DFT results

| formula | case | method | remark | quadrupole coupling C_Q of ⁷¹Ga [MHz] |
|---|---|---|---|---|
| amorphous InGaZnO4 (cooled at 270 K/ps) | Ga atom (bonded to 5 O at 1.82 to 2.09 Å), defect-free, quenched sample 2 | LAK on r²SCAN geometries | such values missed their lab check; a learned potential made the glass | -10.9 |